Calculated properties

- aminated m-HfO2(001) surface with bridging NH2 and bridging OH coverages of 3.8 and 3.8 nm⁻², respectively, F atom (in F5Mo; bonded to Mo; F-Mo 1.87 Å) of reacted MoF6 (split into F5Mo (on O) and F (on Hf)), surface coverage 0.95 nm⁻²: HSE06 ΔSCF on r2SCAN+rVV10 geometries (remark: not checked against measurements; the surface is metastable, as it has a lower form; other products may be lower; less sure, as electrons probably drifted into a level that the hole pulls down) F 1s XPS chemical shift referenced to the F atom bonded to Mo in the free MoF6 molecule -4.49 eV
- H-terminated Si(100)-(2×1) (one H per dimer atom), F atom (in C4F5; bonded to C; F-C 1.31 Å; one of 4 alike) of reacted hexafluorobutadiene (split into C4F5 (on Si) and F (on Si)), surface coverage 0.85 nm⁻²: PBEsol ΔSCF on r2SCAN+rVV10 geometries (remark: not checked against measurements; other products may be lower) shift in F 1s binding energy relative to F–C in gaseous C4F6 at 1.31 Å bond length -1.92 eV
- Si0.5Ge0.5(100)-(2×1) slab whose dimer atoms each carry one Cl, F atom (bonded to Ge of the surface) of reacted NF3 (split into FN (on Ge and Si), F (on Si) and F (on Ge)), surface coverage 0.82 nm⁻²: PBEsol ΔSCF on r2SCAN+rVV10 geometries (remark: not checked against measurements; one random arrangement of the alloy; other products may be lower) F 1s XPS chemical shift referenced to the F atom bonded to N in the free NF3 molecule -4.86 eV
- bare AlN(10-10), F atom (in BF2; bonded to B) of reacted BF3 (split into BF2 (on Al and N) and F (on Al)), coverage 1.08 per nm²: r2SCAN ΔSCF on r2SCAN+rVV10 geometries (remark: not checked against measurements; other products may be lower) F 1s XPS chemical shift referenced to the F atom bonded to B in the free BF3 molecule -2.24 eV, ΔBE_initial(F 1s) vs. F bonded to B in BF3(g) -0.41 eV, final-state contribution to the F 1s core-level shift relative to F bonded to B in gas-phase BF3 -1.83 eV
- pristine monoclinic ZrO2(-111), F atom (in F3S; bonded to S, and to Zr of the surface; F-S 1.81 Å, F-surface Zr 2.29 Å) of reacted SF4 (split into F3S (on O and Zr) and F (on Zr)), surface coverage 0.75 nm⁻²: HSE06 ΔSCF on r2SCAN+rVV10 geometries (remark: not checked against measurements; other products may be lower) core-level F 1s binding-energy shift relative to F bonded to S in gaseous SF4, a mean over 4 such atoms -3.06 eV
- TiO2(001) (anatase, hydroxylated, terminal OH at 4.7 nm⁻²), F atom (bonded to Hf, and to Ti of the surface; one of 3 alike) of intact adsorbed HfF4, surface coverage 0.78 nm⁻²: PBEsol ΔSCF on r2SCAN+rVV10 geometries (remark: not checked against measurements; the real surface's full reconstruction is left out) F 1s XPS chemical shift referenced to the F atom bonded to Hf in the free HfF4 molecule -2.31 eV
- beta-Si3N4 (0001) (clean surface), F atom (in C2F2; bonded to C; F-C 1.34 Å) of reacted hexafluorobutadiene (split into C2F3 (on N and Si), C2F2 (on N and Si) and F (on Si)), surface coverage 0.67 nm⁻²: r2SCAN ΔSCF on r2SCAN+rVV10 geometries (remark: not checked against measurements; the surface is metastable, as it has a lower form; other products may be lower) shift in F 1s binding energy relative to F–C in gaseous C4F6 at 1.31 Å bond length -2.36 eV, initial-state part of the F 1s shift (relative to F bonded to C in gaseous C4F6, F-C 1.31 Å) -0.81 eV, final-state (screening) part of the F 1s shift (relative to F bonded to C in gaseous C4F6, F-C 1.31 Å) -1.55 eV
- distorted form of the adsorbate-free c-TaN(100) surface, F atom (bonded to Ta of the surface; one of 4 alike) of reacted SF4 (split into S (on Ta) and 4 × F (on Ta)), surface coverage 0.65 nm⁻²: r2SCAN ΔSCF on r2SCAN+rVV10 geometries (remark: not checked against measurements; the thin slab distorts; the surface is metastable, as it has a lower form; the slab is probably too thin, so it may be 0.4 eV off; other products may be lower) ΔE_B(F 1s) + Φ(adsorbate-free surface), relative to the average over 4 F bonded to S in gaseous SF4 -6.48 eV, initial-state part of the F 1s shift (relative to F bonded to S in gaseous SF4, a mean over 4 such atoms, after adding the adsorbate-free surface's work function) -3.29 eV, final-state (screening) part of the F 1s shift (relative to F bonded to S in gaseous SF4, a mean over 4 such atoms, after adding the adsorbate-free surface's work function) -3.19 eV